Calculated properties

Crystal; Symmetry; Functional; Result
Ti₈In₄BN₃; P3̄m1; r2SCAN; "field gradient Vzz (B) 0.12 ×10²¹ V/m²; field gradient's asymmetry (B) 0.00; quadrupole coupling size (B) 0.114 MHz; highest NQR line (B) 0.057 MHz"
YHfZr₂P₄; P2/m; r2SCAN; "field gradient Vzz (Y) -0.51 ×10²¹ V/m²; field gradient's asymmetry (Y) 0.32; field gradient Vzz (Hf) -3.55 ×10²¹ V/m²; field gradient's asymmetry (Hf) 0.37; quadrupole coupling size (Hf) 289 MHz; highest NQR line (Hf) 61.1 MHz"
ZnMnRuO₆; P4₂nm; r2SCAN+U; "field gradient Vzz (Zn) -0.89 ×10²¹ V/m²; field gradient's asymmetry (Zn) 0.53; quadrupole coupling size (Zn) 2.62 MHz; highest NQR line (Zn) 0.750 MHz; field gradient Vzz (Mn) 2.06 ×10²¹ V/m²; field gradient's asymmetry (Mn) 0.67"
Ca2Pd4GaAl3; P-4m2; r2SCAN; "field gradient Vzz (Ca) 0.60 ×10²¹ V/m²; field gradient's asymmetry (Ca) 0.45; quadrupole coupling size (Ca) 0.590 MHz; highest NQR line (Ca) 0.124 MHz; field gradient Vzz (Ga) 1.64 ×10²¹ V/m²; field gradient's asymmetry (Ga) 0.00"
LaCoIn₅; P4/mmm; r2SCAN; "field gradient Vzz (La) 1.55 ×10²¹ V/m²; field gradient's asymmetry (La) 0.00; quadrupole coupling size (La) 7.74 MHz; highest NQR line (La) 1.66 MHz; field gradient Vzz (Co) -0.51 ×10²¹ V/m²; field gradient's asymmetry (Co) 0.00"
RbOsHBr₆; P1; r2SCAN+rVV10; "field gradient Vzz (Rb) -2.33 ×10²¹ V/m²; field gradient's asymmetry (Rb) 0.60; quadrupole coupling size (Rb) 7.52 MHz; highest NQR line (Rb) 3.97 MHz; field gradient Vzz (H) 0.52 ×10²¹ V/m²; field gradient's asymmetry (H) 0.21"
C₁₆H₂₈Cl₂F₆P₂Pd; P1̄; r2SCAN+rVV10; "field gradient Vzz (P) -7.20 ×10²¹ V/m²; field gradient's asymmetry (P) 0.92; field gradient Vzz (Cl) 20.9 ×10²¹ V/m²; field gradient's asymmetry (Cl) 0.15; quadrupole coupling size (Cl) 41.2 MHz; highest NQR line (Cl) 20.7 MHz"
FrK₂VO₄; I4̄2m; r2SCAN+U; "field gradient Vzz (Fr) -16.5 ×10²¹ V/m²; field gradient's asymmetry (Fr) 0.00; field gradient Vzz (K) 4.06 ×10²¹ V/m²; field gradient's asymmetry (K) 0.00; quadrupole coupling size (K) 5.92 MHz; highest NQR line (K) 2.96 MHz"
La₄PdZn₃; P4/mmm; r2SCAN; "field gradient Vzz (Pd) -2.09 ×10²¹ V/m²; field gradient's asymmetry (Pd) 0.00; quadrupole coupling size (Pd) 33.4 MHz; highest NQR line (Pd) 10.0 MHz"
Fe₆Ge₂B; P6̄2m; r2SCAN; "field gradient Vzz (Ge) 8.25 ×10²¹ V/m²; field gradient's asymmetry (Ge) 0.00; quadrupole coupling size (Ge) 39.1 MHz; highest NQR line (Ge) 6.52 MHz; field gradient Vzz (B) -0.29 ×10²¹ V/m²; field gradient's asymmetry (B) 0.00"
CaInSn₂; P4/mmm; r2SCAN; "field gradient Vzz (Ca) -0.34 ×10²¹ V/m²; field gradient's asymmetry (Ca) 0.00; quadrupole coupling size (Ca) 0.335 MHz; highest NQR line (Ca) 0.072 MHz; field gradient Vzz (In) 4.24 ×10²¹ V/m²; field gradient's asymmetry (In) 0.00"
HfTi₂AlN; Cmcm; r2SCAN; "field gradient Vzz (Hf) 29.8 ×10²¹ V/m²; field gradient's asymmetry (Hf) 0.06; quadrupole coupling size (Hf) 2430 MHz; highest NQR line (Hf) 521 MHz; field gradient Vzz (Ti) 4.07 ×10²¹ V/m²; field gradient's asymmetry (Ti) 0.19"
Cs₆ZnCoO₅; Cm; r2SCAN+U+rVV10; "field gradient Vzz (Zn) 20.0 ×10²¹ V/m²; field gradient's asymmetry (Zn) 0.12; quadrupole coupling size (Zn) 58.9 MHz; highest NQR line (Zn) 17.6 MHz; field gradient Vzz (Co) 4.96 ×10²¹ V/m²; field gradient's asymmetry (Co) 0.77"
Pd₃Zn₂In₂; C2/m; r2SCAN; "field gradient Vzz (Zn) -4.24 ×10²¹ V/m²; field gradient's asymmetry (Zn) 0.99; quadrupole coupling size (Zn) 12.5 MHz; highest NQR line (Zn) 3.31 MHz; field gradient Vzz (In) 9.98 ×10²¹ V/m²; field gradient's asymmetry (In) 0.22"
LiInThCl₆; P3̄1c; r2SCAN+rVV10; "field gradient Vzz (Cl) -2.77 ×10²¹ V/m²; field gradient's asymmetry (Cl) 0.93; quadrupole coupling size (Cl) 5.47 MHz; highest NQR line (Cl) 3.11 MHz"
Sr₂InPbP; P2₁/m; r2SCAN+rVV10; "field gradient Vzz (P) 5.48 ×10²¹ V/m²; field gradient's asymmetry (P) 0.42"
Ca₂CoAl₄Ge₂; I4/mmm; r2SCAN; "field gradient Vzz (Ge) 0.44 ×10²¹ V/m²; field gradient's asymmetry (Ge) 0.00; quadrupole coupling size (Ge) 2.07 MHz; highest NQR line (Ge) 0.344 MHz"
Li₂AgSbSe₄; I4̄; r2SCAN+rVV10; "field gradient Vzz (Ag) -1.42 ×10²¹ V/m²; field gradient's asymmetry (Ag) 0.00; field gradient Vzz (Sb) 1.16 ×10²¹ V/m²; field gradient's asymmetry (Sb) 0.00; quadrupole coupling size (Sb) 15.3 MHz; highest NQR line (Sb) 4.58 MHz"
AgRuVO6; C2/c; r2SCAN; "field gradient Vzz (V) -4.05 ×10²¹ V/m²; field gradient's asymmetry (V) 0.44; quadrupole coupling size (V) 5.09 MHz; highest NQR line (V) 1.07 MHz"
Ag2ICl4; C2/m; r2SCAN+rVV10; "field gradient Vzz (I) 157 ×10²¹ V/m²; field gradient's asymmetry (I) 0.23; quadrupole coupling size (I) 2608 MHz; highest NQR line (I) 774 MHz"
CrNi₃Rh₄; Pmma; r2SCAN; "field gradient Vzz (Cr) -1.06 ×10²¹ V/m²; field gradient's asymmetry (Cr) 0.58; quadrupole coupling size (Cr) 3.86 MHz; highest NQR line (Cr) 2.04 MHz"
BaSn₂O₂(OH)₂; P2₁/m; r2SCAN+rVV10; "field gradient Vzz (Ba) -10.3 ×10²¹ V/m²; field gradient's asymmetry (Ba) 0.42; quadrupole coupling size (Ba) 58.8 MHz; highest NQR line (Ba) 30.3 MHz"
SrAc₂Se₄; I4̄2d; r2SCAN+rVV10; "field gradient Vzz (Sr) 2.54 ×10²¹ V/m²; field gradient's asymmetry (Sr) 0.00; quadrupole coupling size (Sr) 18.7 MHz; highest NQR line (Sr) 3.12 MHz; field gradient Vzz (Ac) 11.2 ×10²¹ V/m²; field gradient's asymmetry (Ac) 0.31"
SrAsP₂; C2/m; r2SCAN; "field gradient Vzz (Sr) 3.65 ×10²¹ V/m²; field gradient's asymmetry (Sr) 0.59; quadrupole coupling size (Sr) 26.9 MHz; highest NQR line (Sr) 4.35 MHz; field gradient Vzz (As) -17.7 ×10²¹ V/m²; field gradient's asymmetry (As) 0.11"
Sr₂MgNiIn₆; P3̄m1; r2SCAN; "field gradient Vzz (In) -8.88 ×10²¹ V/m²; field gradient's asymmetry (In) 0.29; quadrupole coupling size (In) 166 MHz; highest NQR line (In) 27.4 MHz"
Ba₂CaAlSn₂; Ibam; r2SCAN; "field gradient Vzz (Ba) 6.56 ×10²¹ V/m²; field gradient's asymmetry (Ba) 0.76; quadrupole coupling size (Ba) 37.4 MHz; highest NQR line (Ba) 20.4 MHz; field gradient Vzz (Ca) 1.97 ×10²¹ V/m²; field gradient's asymmetry (Ca) 0.61"
Fr₂SiSb₂; Ibam; r2SCAN+rVV10; "field gradient Vzz (Fr) 16.0 ×10²¹ V/m²; field gradient's asymmetry (Fr) 0.61; field gradient Vzz (Si) -0.45 ×10²¹ V/m²; field gradient's asymmetry (Si) 0.86; field gradient Vzz (Sb) -31.4 ×10²¹ V/m²; field gradient's asymmetry (Sb) 0.84"
Na₂TlNiO₄; P2/m; r2SCAN+U; "field gradient Vzz (Tl) -22.2 ×10²¹ V/m²; field gradient's asymmetry (Tl) 0.34; field gradient Vzz (Ni) -2.85 ×10²¹ V/m²; field gradient's asymmetry (Ni) 0.95; quadrupole coupling size (Ni) 11.2 MHz; highest NQR line (Ni) 6.37 MHz"
ordered ScTe₀.₅Se₀.₅; R3̄m; r2SCAN; "field gradient Vzz (Sc) 0.14 ×10²¹ V/m²; field gradient's asymmetry (Sc) 0.00; quadrupole coupling size (Sc) 0.738 MHz; highest NQR line (Sc) 0.158 MHz; field gradient Vzz (Te) 5.27 ×10²¹ V/m²; field gradient's asymmetry (Te) 0.00"
MnNi₂CuN; P4/mmm; r2SCAN; "field gradient Vzz (N) -2.27 ×10²¹ V/m²; field gradient's asymmetry (N) 0.00; quadrupole coupling size (N) 1.12 MHz; highest NQR line (N) 0.841 MHz"
ZnIn2SeS3; P1; r2SCAN+rVV10; "field gradient Vzz (Zn) 0.87 ×10²¹ V/m²; field gradient's asymmetry (Zn) 0.28; quadrupole coupling size (Zn) 2.58 MHz; highest NQR line (Zn) 0.763 MHz; field gradient Vzz (Se) -17.2 ×10²¹ V/m²; field gradient's asymmetry (Se) 0.36"
Na4AgF5; Immm; r2SCAN; "field gradient Vzz (Ag) 4.01 ×10²¹ V/m²; field gradient's asymmetry (Ag) 0.57"